DFT results

crystal, space group, method, result
barium nickel oxide (Ba4NiO5), "P4/nmm, No. 129", "r2SCAN, with HSE06's ε∞", maximum phonon frequency ω_max at Γ (with NAC) 512 cm-1; negative-permittivity bandwidth in the 30–330 cm⁻¹ range 148 cm-1
barium scandium iridium oxide (Ba3Sc2IrO9), "P-3m1, No. 164", "r2SCAN, with HSE06's ε∞", maximum phonon frequency ω_max at Γ (with NAC) 772 cm-1; refractive index for light polarised along the slowest principal axis 2.30
NiNbSbO6, P-421m, "r2SCAN+U, with HSE06's ε∞", maximum phonon frequency ω_max at Γ (with NAC) 888 cm-1
titanium vanadium oxide (TiV2O6), "Pnnm, No. 58", "r2SCAN+U, with HSE06's ε∞", maximum phonon frequency ω_max at Γ (with NAC) 874 cm-1; refractive index for light polarised along the slowest principal axis 2.65
CuTiF6, P2/c, "r2SCAN+U+rVV10, with HSE06's ε∞", maximum phonon frequency ω_max at Γ (with NAC) 757 cm-1; total bandwidth of hyperbolic dispersion 344 cm-1
strontium vanadium oxide (SrV10O15), "Cmce, No. 64", "r2SCAN+U, with HSE06's ε∞", maximum phonon frequency ω_max at Γ (with NAC) 712 cm-1; refractive index for light polarised along the slowest principal axis 3.14
SnTiCu2Na4O8, "P-1, No. 2", "r2SCAN+U, with HSE06's ε∞", maximum phonon frequency ω_max at Γ (with NAC) 655 cm-1; static birefringence 1.75
gadolinium scandium oxide (GdScO3), "Pnma, No. 62", "r2SCAN, with HSE06's ε∞", maximum phonon frequency ω_max at Γ (with NAC) 697 cm-1
monoclinic MoGd2O6, -, "r2SCAN, with HSE06's ε∞", maximum phonon frequency ω_max at Γ (with NAC) 882 cm-1
NaFePO4, Pnma, "r2SCAN+U, with HSE06's ε∞", maximum phonon frequency ω_max at Γ (with NAC) 1150 cm-1; inverse effective dielectric constant (1/ε_∞ − 1/ε_0) 0.254
MgNiO2, P4/mmm, "r2SCAN+U, with HSE06's ε∞", maximum phonon frequency ω_max at Γ (with NAC) 663 cm-1
iron aluminum fluoride (FeAlF5), "Immm, No. 71", "r2SCAN+U, with HSE06's ε∞", maximum phonon frequency ω_max at Γ (with NAC) 787 cm-1; static birefringence 0.43
praseodymium ruthenium oxide (PrRuO4), "P2_1/c, No. 14", "r2SCAN+U, with PBEsol+U's ε∞", maximum phonon frequency ω_max at Γ (with NAC) 768 cm-1; refractive index for light polarised along the slowest principal axis 3.23
titanium ruthenium oxide (Ti2RuO6), "P4_2/mnm, No. 136", "r2SCAN, with HSE06's ε∞", maximum phonon frequency ω_max at Γ (with NAC) 856 cm-1; refractive index for light polarised along the slowest principal axis 2.74
SnTi4Cu5Na10O20, "C2/m, No. 12", "r2SCAN+U, with HSE06's ε∞", maximum phonon frequency ω_max at Γ (with NAC) 680 cm-1; static birefringence 3.78
CaMgMn2O4, Pmn21, "r2SCAN, with HSE06's ε∞", maximum phonon frequency ω_max at Γ (with NAC) 633 cm-1